According to rVV10, CoGa4 (Im-3m) has a density of states N(E) averaged over approximately EF ± 0.4 eV of 0.760 states/eV per atom.
At the DFT (LDA) level, Nb₃MoCo₈ (#115) (6 GPa) (remark: doubtful: a missing or small moment may come from starting with too little spin, or none) shows a density of states N(E) averaged over approximately EF ± 0.4 eV of 1.612 states/eV per atom.